{"compound": "GaAs (gallium arsenide)", "space_group": "F-43m, cubic", "system": "in tension along [210], other stresses relaxed", "method": "r2SCAN meta-GGA", "lowest phonon frequency (over a small supercell's wavevectors without the translations, negative if imaginary, at 20% tensile strain) [THz]": 1.78}
{"compound": "NbSi2 (niobium disilicide)", "space_group": "P6222, hexagonal", "system": "0.2 at.% excess Si", "method": "PBEsol + transition-state theory with r²SCAN vibrations", "remark": "the same calculation in r2SCAN missed its lab check on diffusion in compounds; a lower path may exist", "Arrhenius activation energy at 300 °C of the net-transport (not tracer) diffusivity of Nb (in the basal plane) [eV]": 4.50, "log10 of the net-transport (not tracer) diffusivity of Nb in cm²/s at 100 °C (in the basal plane)": -64.8, "log10 of the net-transport (not tracer) diffusivity of Nb in cm²/s at 300 °C (in the basal plane)": -43.5, "log10 of the net-transport (not tracer) diffusivity of Nb in cm²/s at 400 °C (in the basal plane)": -37.7}
{"compound": "the reaction CH3CH2CH3* → CH3CH2CH2* + H* on Rh(211)", "method": "optB88-vdW//rev-vdW-DF2", "remark": "not checked against measurements", "reaction energy (each species adsorbed separately) [eV]": -0.20}
{"compound": "Al/Ni-terminated NiAl(110) with adsorbed NHCHCHNH", "method": "detailed balance with unit sticking on rev-vdW-DF2", "remark": "this method missed its lab check on binding energies", "log10 of the desorption rate constant in s⁻¹ (200 °C)": -4.5, "log10 of the desorption rate constant in s⁻¹ (300 °C)": -0.4, "log10 of the desorption rate constant in s⁻¹ (400 °C)": 2.4}
{"compound": "Cu (copper)", "space_group": "Fm-3m, cubic", "system": "atomic N adsorbate on the (111)-oriented surface, unreconstructed, with the B step (close-packed, with a triangular microfacet), on the vicinal (332) surface with terraces 11.7 Å wide, one N per 7.6 Å of step, with N at the step, bonded to 1 Cu of the step's foot, 2 Cu of the step's edge and 2 Cu of the terrace", "method": "r²SCAN+rVV10 on rescaled PBEsol geometries", "remark": "not checked against measurements", "energy relative to its best terrace site [eV]": -0.31}
{"compound": "an O vacancy in amorphous InGaZnO4 (cooled at 3 K/ps)", "system": "168-atom sample no. 8, Fermi level at the conduction band minimum, against ½O2", "method": "HISS", "remark": "a learned potential made the glass; not checked against measurements; corrected for the glass's own relaxation", "lowest formation energy plus long-range migration barrier (charge +2) [eV]": 4.87}
{"compound": "amorphous Ga-Zn-O with Ga:Zn = 1:5", "system": "Zn atom (bonded to 4 O; 2.30 Å from the defect) at interstitial H (charge +1; as a hydroxyl; nearest metals Zn at 2.3 Å, Zn at 2.4 Å, Zn at 2.5 Å, Zn at 2.7 Å and Zn at 3.0 Å)", "method": "r2SCAN meta-GGA", "remark": "such values missed their lab check; a learned potential made the glass", "quadrupole coupling C_Q of ⁶⁷Zn [MHz]": -27.7, "field-gradient asymmetry η": 0.76}
{"compound": "Al(CH3)2Cp adsorbed on Al/Sc-terminated Al3Sc(111)", "method": "rev-vdW-DF2", "remark": "this method missed its lab check on binding energies", "harmonic free energy of adsorption at 10 Pa (200 °C) [eV]": 0.03, "harmonic free energy of adsorption at 10 Pa (300 °C) [eV]": 0.32, "harmonic free energy of adsorption at 10 Pa (400 °C) [eV]": 0.60}
{"compound": "Ni_Pd point defect in a free-standing Cairo-pentagonal PdS2 monolayer", "method": "dielectric-dependent range-separated hybrid r²SCAN", "remark": "such values missed their lab check", "transition level above valence band (0/-1) [eV]": 2.65, "transition level below conduction band (0/-1) [eV]": 0.11, "transition level relative to the vacuum level (0/-1) [eV]": -3.88}
{"compound": "W_6 cluster on low-cristobalite SiO2(101) with 4.9 single silanol groups per square nanometre", "system": "lowest heaped or upright form", "method": "r²SCAN+rVV10", "remark": "may include a change of the surface itself", "shortest W-W distance within the cluster [Å]": 2.35, "shortest distance to a surface O atom [Å]": 2.12, "net Bader charge on the cluster [e]": 0.92, "net Hirshfeld spin moment on the cluster [μB]": 0.0, "adhesion energy against the free cluster frozen in this shape (positive if bound) [eV]": 3.63}
{"compound": "the aqueous cleavage of the Si-N bond of Si(OH)3-N(SiH3)2 (a cluster model of silicon nitride) by HF2⁻", "system": "3 further explicit waters, etchant at 1 mol/L, associative path", "method": "LC-ωPBE-D3(BJ)/SMD//B3LYP-D4", "remark": "this method missed its lab check", "Gibbs energy of the reactant complex relative to the separated reactants (25 °C) [kJ/mol]": 14.5, "Gibbs energy of the first transition state relative to the separated reactants (Si-F forms, 25 °C) [kJ/mol]": 59.6, "Gibbs energy of the first intermediate relative to the separated reactants (adduct, 25 °C) [kJ/mol]": 35.2, "Gibbs energy of the second transition state relative to the separated reactants (H transfer, 25 °C) [kJ/mol]": 70.1, "Gibbs energy of the second intermediate relative to the separated reactants (adduct, 25 °C) [kJ/mol]": 24.2, "Gibbs energy of the third transition state relative to the separated reactants (Si-N breaks, 25 °C) [kJ/mol]": 30.0}
{"compound": "vacant O site near the boundary between non-crystalline HfO2 and non-crystalline InGaZn4O7", "system": "5.5 Å into the amorphous HfO2 from interface 2, at a site bonded to 4 Hf", "method": "HISS", "remark": "one site in one model; one charge is only metastable; a nearby site is lower; a lower state of another sort isn't counted; not converged with the cell's size; a lower structure may be missing; the same calculation in HSE06 missed its lab check", "transition level above valence band of amorphous InGaZn4O7 (+2/0) [eV]": 4.54}
{"compound": "La2CCl", "space_group": "R-3m", "system": "r2SCAN structure", "method": "HSE06 + Boltzmann transport with a constant mean free path", "remark": "the same calculation in r2SCAN missed its lab check; so anisotropic that a polycrystal's value can lie far from the mean", "ordinary weak-field Hall coefficient at 295 K (negative if electron-like) (field along a) [×10⁻¹⁰ m³/C]": -3.05, "ordinary weak-field Hall coefficient at 295 K (negative if electron-like) (field along c) [×10⁻¹⁰ m³/C]": -5.10, "ordinary weak-field Hall coefficient at 295 K (negative if electron-like) (averaged over directions) [×10⁻¹⁰ m³/C]": -3.74}
{"compound": "diamond cubic silicon", "space_group": "Fd-3m, cubic", "system": "substitutional magnesium (Mg_{Si}), charge 0, spin 1, about C3v symmetry, nucleus: Si with 4 Si at 2.32 to 2.36 Å, 2.32 Å from the atom with the most spin, mean of 3 alike", "method": "PBEsol on HSE06 geometries", "remark": "the isotropic part lacks core polarization", "isotropic ²⁹Si hyperfine coupling a [MHz]": 1.66, "axial ²⁹Si hyperfine coupling b (A∥ = a + 2b) [MHz]": -0.81}
{"compound": "Rh on Mo's site in free-standing monolayer 2H-MoSe2", "method": "r²SCAN+rVV10", "remark": "such values missed their lab check", "transition level above valence band (0/-1) [eV]": 1.37, "transition level below conduction band (0/-1) [eV]": 0.20, "transition level relative to the vacuum level (0/-1) [eV]": -4.21, "transition level above valence band (-1/-2) [eV]": 2.09, "transition level below conduction band (-1/-2) [eV]": -0.52, "transition level relative to the vacuum level (-1/-2) [eV]": -3.49}
{"compound": "aqueous [Ir(H2O)6]³⁺", "system": "octahedral, singlet", "method": "B3LYP-D4/C-PCM with 12 explicit outer waters", "mean bond length from Ir to water [Å]": 2.066, "mean number of hydrogen bonds donated to the outer waters": 12, "mean number of hydrogen bonds accepted from the outer waters": 2.7}
{"compound": "gaseous Ru(allyl)Cl(CO)3⁻", "system": "doublet, rearranged, anion of: (allyl)tricarbonylchlororuthenium", "method": "ωB97X-D3(BJ)", "Hirshfeld charge on the Ru atom [e]": 0.26, "Hirshfeld charge on the Cl atom [e]": -0.43, "Hirshfeld spin population on the Ru atom": 0.57, "Hirshfeld spin population on the Cl atom": 0.06}
{"compound": "gaseous CoBr(CO)3⁻", "system": "doublet, anion of: bromotricarbonylcobalt", "method": "ωB97X-D3(BJ)", "lowest Hirshfeld spin population on one carbonyl ligand": -0.05, "highest Hirshfeld spin population on one carbonyl ligand": -0.02}
{"compound": "H at an interstitial site in amorphous In-Zn oxide (In:Zn = 1:5 at. ratio)", "method": "HSE06 + transition-state theory with r²SCAN prefactors", "remark": "a learned potential made the glass; the activation energy is too high, to judge by measurements", "standard deviation over samples of the activation energy of the defect's diffusivity (charge +1, 100 to 400 °C) [eV]": 0.15}
{"compound": "amorphous In-Ga-Zn oxide (In:Ga:Zn = 2:1:2)", "system": "O atom (bonded to 2 In and 2 Zn at 1.95 to 2.26 Å), defect-free, quenched sample 1", "method": "HSE06 on r²SCAN geometries", "remark": "such values missed their lab check; a learned potential made the glass", "quadrupole coupling C_Q of ¹⁷O [MHz]": -1.74}
{"compound": "perovskite CaTiO3 with 2 Nb for Ti and 1 Ca vacancy in 8 formula units", "system": "lowest arrangement found, stress-free, space group P1", "method": "r²SCAN+rVV10", "remark": "not checked against measurements", "effective coordination number of Nb": 5.8, "largest displacement of Nb from its ideal site [Å]": 0.15, "mean bond length of Ti [Å]": 1.947, "shortest bond of Ti [Å]": 1.826, "effective coordination number of Ti": 5.8, "largest displacement of Ti from its ideal site [Å]": 0.18}
{"compound": "gaseous Sb(NH2)", "system": "name: amidoantimony", "method": "B2GP-PLYP-D3(BJ)//ωB97X-D3(BJ)", "remark": "not checked against measurements", "anion vertical detachment energy [eV]": 0.91}
{"compound": "C (carbon)", "space_group": "Fd-3m, cubic", "system": "shear displacement of 1/2[1-10] across the (111) slip plane, in the shuffle set, under 3% compressive strain along the plane's normal, counting the work against that constant stress", "method": "HSE06 on r²SCAN geometries", "remark": "not checked against measurements", "unstable stacking fault energy (relaxed only along the normal) [mJ/m²]": 11964}
{"compound": "product complex (PC) for ZrF4 + HCl → ZrClF3 + HF (protolysis, gas phase)", "system": "singlet", "method": "ωB97M-V//ωB97X-D3(BJ)", "remark": "not checked against measurements", "enthalpy at 298 K relative to the separated reactants [kJ/mol]": -11.5}